According to HSEsol+SOC, tetragonal HfRh4Ag2Si (No. 123) (at the lattice parameters of HfRh4Zn2Si) has an electronic density of states near the Fermi level (within about 0.2 eV) of 0.350 states/eV per atom.